First-principles data

With BLYP, we obtain for LaPtPdGa2(100) [P4/nmm, No. 129] (8.6 Å thin film) a D(E) averaged from about 0.2 eV below to about 0.2 eV above E_F of 0.684 states/eV per atom.
Calculations on Sr8Ag(100) [I4/mmm, No. 139] (13.7 Å thin film) with hybrid DFT (HSE06) yield a D(E) averaged from about 0.2 eV below to about 0.2 eV above E_F of 1.061 states/eV per atom.
Calculations on La2InGe(010) [Amm2, No. 38] (13.9 Å thin film) with hybrid DFT (HSE06) yield a D(E) averaged from about 0.2 eV below to about 0.2 eV above E_F of 0.783 states/eV per atom.
With r²SCAN+SOC, we obtain for Ta2W(0001) [P-3m1, No. 164] (8.5 Å thin film) a D(E) averaged from about 0.2 eV below to about 0.2 eV above E_F of 0.982 states/eV per atom.